Calculations on AlMe3 adsorbed on Si(111), with one Cl on each top Si atom (coverage 0.87 per nm², reacted: split into AlC2H6Cl (with Cl from the surface, unbound) and CH3 (on Si), 1 Al-C bond opened) with ωB97M-V//r2SCAN+rVV10 (remark: not checked against measurements; counts from the monomer, though the vapour can be largely dimers; other products may be lower) yield an energy change on reactive adsorption of the gas-phase molecule (negative if exothermic) of -1.52 eV.
Calculations on MeCHO adsorbed on α-cristobalite SiO2(101) with 2.4 OSiMe3 and 2.4 OH per nm² (coverage 0.61 per nm², reacted: C3H7O (with CH3 from the surface, on Si)) with r2SCAN+rVV10 (remark: not checked against measurements; one of several forms of this termination; other products may be lower) yield an energy change on reactive adsorption of the gas-phase molecule (negative if exothermic) of -1.96 eV.